{"formula": "Ga3Al3N5P", "sg": "#8", "case": "neutral aluminum vacancy defect (next to 4 N), cell size N_atoms = 36", "xc": "DFT (r2SCAN)", "mean outward relaxation of the nearest neighbours around the defect [Å]": 0.254, "displacement d_max of the most displaced host atom [Å]": 0.296}
{"formula": "Tl2ZnI4", "sg": "#4", "case": "neutral thallium vacancy defect (site 1 of 2), cell size N_atoms = 28", "xc": "DFT (r2SCAN)", "mean outward relaxation of the nearest neighbours around the defect [Å]": 0.059, "displacement d_max of the most displaced host atom [Å]": 0.316}
{"formula": "TaNiGe", "sg": "P-62m", "case": "neutral Ge vacancy (next to 3 Ni and 6 Ta), 27-atom cell", "xc": "DFT (r2SCAN)", "mean outward relaxation of the nearest neighbours around the defect [Å]": -0.173, "displacement d_max of the most displaced host atom [Å]": 0.274}
{"formula": "La2Pd6Zn", "sg": "P-3m1", "case": "neutral La vacancy, 27-atom cell", "xc": "DFT (r2SCAN)", "mean outward relaxation of the nearest neighbours around the defect [Å]": -0.017, "displacement d_max of the most displaced host atom [Å]": 0.143}
{"formula": "La2ZnSi", "sg": "#11", "case": "neutral antisite zinc on the lanthanum sublattice (next to 4 Si and 3 Zn), cell size N_atoms = 32", "xc": "DFT (r2SCAN)", "mean outward relaxation of the nearest neighbours around the defect [Å]": 0.038, "displacement d_max of the most displaced host atom [Å]": 0.555}
{"formula": "InAlO3", "sg": "#146", "case": "neutral indium vacancy defect (3-fold site), cell size N_atoms = 40", "xc": "DFT (r2SCAN)", "mean outward relaxation of the nearest neighbours around the defect [Å]": -0.001, "displacement d_max of the most displaced host atom [Å]": 0.181}
{"formula": "Ga4Al3N3P4", "sg": "#8", "case": "neutral nitrogen vacancy defect (next to 1 Al and 3 Ga), cell size N_atoms = 42", "xc": "DFT (r2SCAN)", "mean outward relaxation of the nearest neighbours around the defect [Å]": 0.107, "displacement d_max of the most displaced host atom [Å]": 0.609}
{"formula": "Sc4Ag2CuAl", "sg": "#166", "case": "neutral antisite copper on the aluminum sublattice, cell size N_atoms = 32", "xc": "DFT (r2SCAN)", "mean outward relaxation of the nearest neighbours around the defect [Å]": -0.013, "displacement d_max of the most displaced host atom [Å]": 0.086}
{"formula": "Pt3AuZn2", "sg": "#123", "case": "neutral platinum vacancy defect (next to 4 Pt and 8 Zn), cell size N_atoms = 24", "xc": "DFT (r2SCAN)", "mean outward relaxation of the nearest neighbours around the defect [Å]": -0.017, "displacement d_max of the most displaced host atom [Å]": 0.080}
{"formula": "MgCd2ZnO4", "sg": "#1", "case": "neutral zinc vacancy defect, cell size N_atoms = 32", "xc": "DFT (r2SCAN)", "mean outward relaxation of the nearest neighbours around the defect [Å]": 0.274, "displacement d_max of the most displaced host atom [Å]": 0.347}
{"formula": "Hf4ZrC2N3", "sg": "#107", "case": "neutral antisite carbon on the nitrogen sublattice (site 3 of 3), cell size N_atoms = 50", "xc": "DFT (r2SCAN)", "mean outward relaxation of the nearest neighbours around the defect [Å]": -0.022, "displacement d_max of the most displaced host atom [Å]": 0.031}
{"formula": "Ca2VO3", "sg": "#12", "case": "neutral calcium vacancy defect, cell size N_atoms = 48", "xc": "DFT (r2SCAN)", "mean outward relaxation of the nearest neighbours around the defect [Å]": 0.150, "displacement d_max of the most displaced host atom [Å]": 0.184}
{"formula": "Li2SiO3", "sg": "#36", "case": "neutral antisite lithium on the silicon sublattice, cell size N_atoms = 36", "xc": "DFT (r2SCAN)", "mean outward relaxation of the nearest neighbours around the defect [Å]": 0.141, "displacement d_max of the most displaced host atom [Å]": 0.400}
{"formula": "TaNb3W2C3", "sg": "#156", "case": "neutral tungsten vacancy defect (site 2 of 2), cell size N_atoms = 36", "xc": "DFT (r2SCAN)", "mean outward relaxation of the nearest neighbours around the defect [Å]": 0.030, "displacement d_max of the most displaced host atom [Å]": 0.112}
{"formula": "In2Ga4PAs5", "sg": "#156", "case": "neutral gallium vacancy defect (site 4 of 4), cell size N_atoms = 36", "xc": "DFT (r2SCAN)", "mean outward relaxation of the nearest neighbours around the defect [Å]": -0.583, "displacement d_max of the most displaced host atom [Å]": 2.168}
{"formula": "BaB2SiSe6", "sg": "#1", "case": "neutral selenium vacancy defect (site 1 of 6), cell size N_atoms = 30", "xc": "DFT (r2SCAN)", "mean outward relaxation of the nearest neighbours around the defect [Å]": 0.013, "displacement d_max of the most displaced host atom [Å]": 0.494}